When BaGeIrO6 (space group P312) is calculated with r2SCAN meta-GGA (remark: the magnetic order is undecided), the largest atom-resolved magnetic moment is 1.08 Bohr magnetons and the magnetic polarization J is 0.00 T.
When VRuAl2O6 (space group R32) is calculated with r2SCAN+U (remark: the magnetic order is undecided), the largest atom-resolved magnetic moment is 1.48 Bohr magnetons, the magnetic polarization J is 0.13 T, the absolute value of the spin polarization at EF is 100 % and the FM stabilisation energy against the most favourable competing order is 0.0 meV per magnetic atom.
We ran r2SCAN+rVV10 on InNbFe2 (space group Fm-3m) and found that its largest atom-resolved magnetic moment is 2.48 Bohr magnetons, its magnetic polarization J is 0.00 T, its absolute value of the spin polarization at EF is 0.00 % and its FM stabilisation energy against the most favourable competing order is -169.5 meV per magnetic atom.
We ran r2SCAN+U+rVV10 on V2FeO4 (space group Fd-3m) and found that its largest atom-resolved magnetic moment is 3.31 Bohr magnetons, its magnetic polarization J is 0.00 T and its FM stabilisation energy against the most favourable competing order is -46 meV per magnetic atom. In the lab, it shows a saturation moment per atom of 0.151 μB (spinel).